(100) orthorhombic As2 Ba1 Mg1 Sn1 surface (Cmc2$_1$), 6.8 Å thick film by hybrid DFT (HSE06) -> theoretical band gap 0.00 eV
monoclinic Te4 V1 Zr2 (C2/m) by hybrid DFT (HSE06) -> theoretical band gap 0.00 eV